Compound & Space group & Method & Remark & ΔE$_{f}$ [eV/atom] \\
\hline
RuPt8 & I4/mmm & TM & doubtful: it includes the strain energy of another functional's geometry & 0.02 \\
Ti$_{2}$Pd$_{3}$ intermetallic & Cmcm, no. 63 & GGA-PBEsol & - & -0.62 \\
Sr$_{4}$MgO$_{5}$ (strontium magnesium oxide) & I4/mmm, no. 139 & MACE-MPA-0 (machine-learned potential) & - & -2.72 \\
TaZn intermetallic & P4/nmm, no. 129 & HSE06 & doubtful: it includes the strain energy of another functional's geometry & 0.19 \\
Sr2Cu2SiGe5 & Amm2 & GGA-PBEsol & - & -0.38 \\
In5Ga3As8 & C2/m & LDA & doubtful: it includes the strain energy of another functional's geometry & -0.07 \\
MoPtTe$_{4}$ (molybdenum platinum telluride) & P$\bar{6}$m2, no. 187 & rev-vdW-DF2 & - & -0.13 \\
Zr$_{3}$Ni$_{2}$Cu intermetallic & Cmmm, no. 65 & GGA-PBEsol & - & -0.28 \\